Calculated properties

Compound  Symmetry  System  Method  Remark  E$_{form}$ [eV/atom]
Ba4CaTe5  R-3m  -  vdW-DF  doubtful: it includes the strain energy of another functional's geometry  -1.98
La$_{4}$Ni$_{6}$Pt$_{2}$SiGe$_{7}$  I$\bar{4}$2m  -  AM05  doubtful: it includes the strain energy of another functional's geometry  -0.82
SrMg$_{2}$As$_{2}$O$_{8}$  R$\bar{3}$  -  mBEEF  doubtful: it includes the strain energy of another functional's geometry  -2.39
Mn$_{4}$SnSe$_{8}$  R$\bar{3}$m  ferromagnetic order  GGA-PBEsol  -  -0.39
Fe$_{9}$Al$_{2}$Ga  P$\bar{3}$m1  -  HSE  -  -0.14
La2Li3AlPb4  P-4m2  -  GGA-PBEsol  -  -0.46
Ag$_{2}$Sn$_{3}$SiAs$_{6}$  P1  -  SCAN+rVV10  doubtful: it includes the strain energy of another functional's geometry  0.02
Hf2Ti2Ge3  C2/m  -  SOGGA  -  -0.57
Sn3SiO8  C222  -  GGA-PBEsol  -  -1.85
ScZn3AlO6  R3m  -  r²SCAN  -  -2.54
Ag2GeO3  Imm2  -  RPA@r2SCAN  -  -0.91
Na$_{2}$BaPb$_{2}$Te$_{4}$  C2/m  -  PET-OMat-S (machine-learned potential)  -  -0.79
Ba$_{2}$CoF$_{6}$  I4/mmm  -  GGA-PBEsol  -  -3.15
Rh$_{2}$Al$_{3}$  P$\bar{3}$m1  -  r²SCAN  -  -0.89
V$_{2}$CrIr$_{9}$  P4/mmm  -  HSE  -  -0.46
Cs3Ag2Cl3IBr  I-4m2  -  HSE  -  -1.41
SnZrO$_{3}$  P4mm  -  GGA-PBEsol  -  -2.49
HfMo$_{3}$Se$_{2}$Te$_{6}$  P3m1  -  BEEF-vdW  -  -0.42
CsCaI$_{3}$  Cmcm  -  MACE-MPA-0 (machine-learned potential)  -  -1.77
CdHg$_{2}$Zn$_{2}$S$_{5}$  R3m  -  GGA-PBEsol  -  -0.51
Sr2AuCd3  Imm2  -  MACE-MPA-0 (machine-learned potential)  -  -0.44
Co$_{6}$Pd$_{2}$Sn$_{3}$Sb  Pmm2  -  vdW-DF-cx  doubtful: it includes the strain energy of another functional's geometry  0.10
CaAu$_{4}$Pt$_{2}$  I4/mmm  -  PET-OMAD-S (machine-learned potential)  -  -0.36
Ag5Si2  P-1  -  SG4  doubtful: it includes the strain energy of another functional's geometry  0.11